First-principles data

* Hf2TiS6 (C2/m): r2SCAN+rVV10 Hf-site V_zz -3.24 ×10²¹ V/m², Hf-site field-gradient asymmetry parameter 0.38, magnitude of C_Q(Hf) 264 MHz, highest NQR transition frequency for Hf 55.8 MHz, Ti-site V_zz -1.54 ×10²¹ V/m², Ti-site field-gradient asymmetry parameter 0.02
* Rb6NbP4 (P63mc): r2SCAN+rVV10 Nb-site V_zz 0.70 ×10²¹ V/m², Nb-site field-gradient asymmetry parameter 0.00, magnitude of C_Q(Nb) 5.42 MHz, highest NQR transition frequency for Nb 0.904 MHz
* CuGa4Ti5 (No. 123): DFT-r2SCAN Cu-site V_zz -3.70 ×10²¹ V/m², Cu-site field-gradient asymmetry parameter 0.03, magnitude of C_Q(Cu) 19.7 MHz, highest NQR transition frequency for Cu 9.84 MHz
* LuIn(BO3)2 (R-3): DFT-r2SCAN Lu-site V_zz -12.5 ×10²¹ V/m², Lu-site field-gradient asymmetry parameter 0.00, magnitude of C_Q(Lu) 1054 MHz, highest NQR transition frequency for Lu 226 MHz, In-site V_zz -2.54 ×10²¹ V/m², In-site field-gradient asymmetry parameter 0.00